With PET-OMat-S (machine-learned potential), we obtain for CaMgF₄ (space group P4/mmm, tetragonal) (biaxial ε∥ = -2%, (100) plane) an energy relative to the unstrained structure of 4.718 meV/atom and a half-trace of the in-plane stress tensor (compression negative) of -3.202 GPa. Calculations on TiCoGa₅ (space group P4/mmm, tetragonal) (at 6 GPa) with GGA-PBE yield a relative change in volume ΔV/V0 of -4.788 %. Calculations on PbRuO₄ (space group Cmmm, orthorhombic) with r²SCAN yield a magnetic moment per atom of 0.00 μ_B/atom. With GGA-PBE, we obtain for PbHg4S5 (space group Imm2) (-1% biaxial strain in the (100) plane) an a-axis lattice constant of 4.339 Å, a lattice constant b of 21.82 Å, a lattice parameter c of 5.992 Å, a D_calc of 6.847 g/cm^3, an average nearest-neighbor distance ⟨dNN⟩ of 2.613 Å and a smallest first-neighbour distance of sulfur of 2.586 Å. With GGA-PBE, we obtain for S (space group P3₂21, trigonal) (remark: doubtful) an a-axis lattice constant of 5.171 Å. Calculations on TaNb₃S₄Se₄ (space group P3m1, trigonal) (biaxial ε∥ = +3.6%, (0001) plane) with PBE+D3(BJ) (remark: doubtful: the average over energy may be far from the value at the Fermi level itself, and can even change the other way) yield an electronic density of states near the Fermi level (within about 0.4 eV) of 0.692 states/eV per atom. With HSE06@PBE, we obtain for Au₂O₃ (space group Fdd2, orthorhombic) a calculated bandgap energy of 2.44 eV. Calculations on CuSn₂ZnO₄ (space group P4mm, tetragonal) (at 2 GPa) with r2SCAN+D3(BJ) yield a relative change in volume ΔV/V0 of -3.943 %. Calculations on CoNiAl (space group F4̄3m, cubic) with SevenNet-l3i5 (machine-learned potential) yield a V/N of 13.4 Å3/atom. Calculations on Ga₂AlSb₃ (space group Imm2, orthorhombic) with GGA-PBE yield a distance from gallium to the furthest atom in its first coordination sphere of 2.693 Å. Calculations on rocksalt NiO (biaxial ε∥ = -0.8%, (110) plane) with DFT-LDA (remark: not the ground state) yield a magnetic moment per atom of 0.00 μ_B/atom. Calculations on HfTa2O6 (space group P-3m1) with MACE-MPA-0 (machine-learned potential) (remark: doubtful: it relaxed to a cell whose proportions differ from the given one's by over 8%) yield a bulk modulus B of 293 GPa. With r²SCAN, we obtain for MgZnO₂ (space group Pmc2₁, orthorhombic) a formation energy from the elements of -2.25 eV per atom. With GGA-PBEsol, we obtain for Ge₄Bi₃SbTe₁₀ (space group Pm, monoclinic) (remark: doubtful: the gap is so narrow that the bands may be crossed or inverted) a calculated Eg^dir of 0.391 eV. With GGA-PBEsol, we obtain for ZnTe (space group P63mc) (at 2 GPa) an a-axis lattice constant of 4.237 Å, a lattice parameter c of 20.80 Å, a D_calc of 5.946 g/cm^3, an average nearest-neighbor distance ⟨dNN⟩ of 2.594 Å, a smallest first-neighbour distance of zinc of 2.592 Å and a distance from zinc to the furthest atom in its first coordination sphere of 2.604 Å. In the lab, ZnTe (F-43m) at ambient pressure shows a density of 5.72 g/cm³. With GGA-PBEsol, we obtain for ZrSn₂PtS₈ (space group C2/m, monoclinic) (remark: doubtful) an orientationally averaged effective hole mass (harmonic average) of 0.904 m₀. With r²SCAN, we obtain for CuO2 (space group Fd-3m) (at 8 GPa) an electronic density of states near the Fermi level (within about 0.4 eV) of 0.616 states/eV per atom, a spin polarization around the Fermi energy of 86.04 % and a maximum atom-resolved spin moment of 0.423 μB. Calculations on Zr₂TiSiO₈ (space group Cmm2, orthorhombic) with MACE-MPA-0 (machine-learned potential) yield a formation energy from the elements of -3.14 eV per atom. With PBE+D3(BJ), we obtain for In2BiF (space group P4/nmm) (-1.6% biaxial strain in the (001) plane) a V/N of 24.8 Å3/atom. Calculations on La₃Ni₈Sn₄ (space group P6₃mc, hexagonal) with GGA-PBE yield a magnetic moment per atom of 0.00 μ_B/atom. With r²SCAN, we obtain for a nanosheet of CdBr₂ (cell parameters taken from HgBr₂) a CBM effective mass of 0.48 m₀. Calculations on WTa₃SeTe₇ (space group Pm, monoclinic) with optB88-vdW yield a formation energy from the elements of -0.32 eV per atom. With GGA-PBEsol, we obtain for Bi₄PO₄I (space group C2/m, monoclinic) (remark: doubtful: the gap is so narrow that the bands may be inverted) a CBM effective mass of 0.13 m₀. Calculations on Cs2SiBrI5 (space group I4mm) with vdW-DF yield a CBM effective mass of 0.34 m₀. Calculations on β-NiAl (uniaxial [001] strain of -1.6%) with GGA-PBEsol yield an electronic density of states near the Fermi level (within about 0.2 eV) of 0.410 states/eV per atom, an average band velocity magnitude at EF of 7.407 10⁵ m/s, an energy relative to the unstrained structure of 0.886 meV/atom and a uniaxial normal stress (compression negative) of -1.688 GPa. Calculations on a nanosheet of GeSb₂Te₄ with HSE yield an electron affinity χ of 4.13 eV. Calculations on Si₂CN₄ (space group Aea2, orthorhombic) (biaxial ε∥ = -2.4%, (001) plane) with GGA-PBEsol yield a calculated Eg^dir of 4.473 eV. Calculations on MnFeCo3Pt3 (space group Pmmm) with PET-OMat-S (machine-learned potential) yield a polycrystalline shear modulus in the Voigt-Reuss-Hill approximation of 113.0 GPa and an E_Hill of 248.0 GPa. With optB88-vdW, we obtain for BiAsTe (space group P3m1, trigonal) (remark: doubtful: it includes the strain energy of another functional's geometry) a formation energy from the elements of -0.02 eV per atom. Calculations on AuPdSnBi (space group P3m1, trigonal) with MACE-MPA-0 (machine-learned potential) yield a lowest zone-center optical phonon frequency (negative if imaginary) of 63.97 cm-1. With PET-MAD-S 1.6 (machine-learned potential), we obtain for MgScS₂I (space group I4̄m2, tetragonal) (biaxial ε∥ = -1.5%, (001) plane) a V/N of 26.4 Å3/atom. Calculations on elpasolite Cs₂NaInF₆ with GGA-PBEsol yield a polycrystalline shear modulus in the Voigt-Reuss-Hill approximation of 20.44 GPa, an E_Hill of 52.00 GPa, a C11 of 63.58 GPa, a C12 of 25.14 GPa and a C44 of 21.31 GPa.